Computed values

KFeO2 (Pna21), transition: Néel
functional: r2SCAN+U fit to orders
Curie-Weiss temperature by the fit to orders: -1331 K
magnon bandwidth by the fit to orders: 130 meV
magnon speed by the fit to orders: 40.4 km/s

SrCdI4 (C2/m)
functional: DFT-HSE06
calculated band gap: 3.24 eV

triclinic AuTeBr$_{7}$ (P$\bar{1}$)
functional: r2SCAN+rVV10
density: 4.97 g/cm³
cohesive energy: 2.14 eV/atom

tetragonal Zr$_{4}$NiIr intermetallic (I422)
functional: DFT-r2SCAN
bulk modulus: 133 GPa

tetragonal chromium technetium iodide CrTcI$_{7}$ (P4$_{2}$/m)
functional: r2SCAN+rVV10
volume: 39.6 Å³ per atom

LiNi2Al3 (P-3m1)
functional: DFT-r2SCAN
density: 4.68 g/cm³
cohesive energy: 4.15 eV/atom
states at Fermi level: 0.255 per eV per atom

alpha-CsPbI$_{3}$ (Pm$\bar{3}$m)
functional: rev-vdW-DF2
remark: the crystal is unstable
energy to give off solid I: 0.82 eV per I atom

cryolite-type Na$_{3}$NiF$_{6}$
functional: r2SCAN+U
formation energy: -2.60 eV per atom